Calculated properties

With HSE06, we obtain for a neutral vacancy on the Zr sublattice (V_Zr) in HfZr3P4 (Pm-3m, #221) (32-atom host supercell, chemical potentials taken from the elemental phases) (remark: doubtful: it includes the strain energy of another functional's geometry) a ΔE_f of 2.99 eV. With PET-MAD-S 1.6 (machine-learned potential), we obtain for a neutral In vacancy (10-fold site) in Pd11Au4In9 (Cmmm) (48-atom cell, from the pure elements) a ΔE_f of 1.04 eV. Calculations on a neutral W-on-Ru antisite in WRuCo2 (P4/mmm) (32-atom cell, from the pure elements) with LDA (remark: doubtful: it includes the strain energy of another functional's geometry) yield a ΔE_f of 0.40 eV. Calculations on a neutral vacancy on the O sublattice (V_O) (5-fold site) in NaBa2Ta3O9 (P-3m1, #164) (30-atom host supercell, chemical potentials taken from the elemental phases) with PBEsol yield a ΔE_f of 6.72 eV.